Computed values

According to r2SCAN meta-GGA, Ni$_2$Ga$_3$ [No. 164] has a ħω_ph at 50% of cumulative ρ(77 K) of 18 meV.
At the HSE06 with spin–orbit coupling level, holes in the valence band of BiAl₂S₄ [P4/nnc, no. 126] shows a 900 K Seebeck coefficient when doped to 1e+18 carriers per cubic centimeter of 740 uV/K, a 900 K Seebeck coefficient when doped to 1e+19 carriers per cubic centimeter of 542 uV/K, a 900 K Seebeck coefficient when doped to 1e+20 carriers per cubic centimeter of 344 uV/K and a 900 K Seebeck coefficient when doped to 1e+21 carriers per cubic centimeter of 151 uV/K.
According to r2SCAN+rVV10, CuGaI$_3$Br [No. 1] (temperature: 300 K) has a lattice thermal conductivity of 0.83 W/mK, an isotope-pure lattice thermal conductivity (LTC) of 0.83 W/mK, a κ$_L$ at 100 nm grain size of 0.67 W/mK, a lattice thermal diffusivity of 0.70 mm²/s, a volumetric heat capacity at constant volume of 1.19 MJ/(m³ K) and a heat-capacity-weighted phonon–phonon linewidth in per cent of frequency of 3.3.
According to HSE06 with spin–orbit coupling, p-type transport in Ge$_2$OF$_4$ [No. 9] (remark: The holes are so heavy that they may hop rather than move in bands, which the calculation assumes) has a 900 K Seebeck coefficient when doped to 1e+18 carriers per cubic centimeter of 808 uV/K, a 900 K Seebeck coefficient when doped to 1e+19 carriers per cubic centimeter of 609 uV/K, a 900 K Seebeck coefficient when doped to 1e+20 carriers per cubic centimeter of 411 uV/K and a 900 K Seebeck coefficient when doped to 1e+21 carriers per cubic centimeter of 216 uV/K.